Computed values

HSE06+D3(BJ) gives PtClBr3 (space group Cc) a formation energy per atom of -0.51 eV per atom. rSCAN gives ordered NaBeP0.5As0.5 (space group P-6m2) a formation energy per atom of -0.56 eV per atom. r2SCAN meta-GGA gives SnPbS3 (space group C2/m) a formation energy per atom of -0.47 eV per atom. r2SCAN meta-GGA gives ordered Sc0.25In0.5Al0.25N (space group C2/m) a formation energy per atom of -0.75 eV per atom. HSE06 hybrid DFT gives Li2MgSiSe4 (space group Pmn2_1) a formation energy per atom of -1.11 eV per atom. r2SCAN meta-GGA predicts that Al4Ga3Zn (space group Imm2) (remark: doubtful: it includes the strain energy of another functional's geometry) has a formation energy per atom of 0.11 eV per atom. DFT (PBEsol) gives VWCSi (space group Pmm2) a formation energy per atom of -0.12 eV per atom. vdW-DF3-opt1 gives BiMgCaCl (space group R-3m) a formation energy per atom of -1.37 eV per atom. PET-MAD-S 1.6+D3(BJ) (machine-learned potential) gives Al2ZnGeN4 (space group Pm) a formation energy per atom of -1.02 eV per atom. r2SCAN meta-GGA gives Pb5C4Ge (space group Cm) a formation energy per atom of 1.21 eV per atom. r2SCAN+rVV10 predicts that NbIrCo2 (space group P4/mmm) has a formation energy per atom of -0.20 eV per atom. r2SCAN meta-GGA predicts that SnBaN2 (space group P4/nmm) has a formation energy per atom of -0.36 eV per atom.